DFT results

Hf5AlSn2 (#15) by hybrid DFT (HSE06) -> D(E) averaged from about 0.4 eV below to about 0.4 eV above E_F 0.612 states/eV per atom